DFT results

When a threefold-coordinated Si with two C and one N neighbours and an unpaired dangling bond, near the nitrided SiO2/4H-SiC(11-20) interface (0.6 Å into the 4H-SiC from interface 1, total charge +1, reaction: Si-H + H in a bond of the channel → bare Si + H2) is calculated with DFT-r2SCAN (remark: one path at one site in one model; the bonds that change differ from those named; the same calculation in HSE06 missed its lab check), the energy of the initial state relative to the neutral dangling bond alone, H2 in the gas and a hole at the valence edge of 4H-SiC is -0.90 eV, the energy of the transition state relative to the neutral dangling bond alone, H2 in the gas and a hole at the valence edge of 4H-SiC is -0.12 eV and the energy of the final state relative to the neutral dangling bond alone, H2 in the gas and a hole at the valence edge of 4H-SiC is -1.10 eV.